DFT results

transition-state theory on r²SCAN+rVV10 (no better than guessing on published processes) predicts that the initial uptake of SiH2I2 with no inhibitor on bare Cu(111) versus methylated amorphous SiO2 (a model of SiOCH), with 2.8 Si-CH3 and 1.4 OH per nm² (precursor pressure of 10 Pa) (remark: this method missed its lab check on sticking probabilities; first steps on ideal surfaces, not a film's selectivity; one patch of a glass that a learned potential made; the slab may have a lower form; this approach missed its lab check on selectivity; uptake on Cu(111) may be too high) has a base-10 logarithm of the uptake rate on Cu(111) relative to SiOCH at 250 °C of 9.4, a base-10 logarithm of the uptake rate on Cu(111) relative to SiOCH at 400 °C of 8.5 and a base-10 logarithm of the uptake rate on Cu(111) relative to SiOCH at 550 °C of 8.0.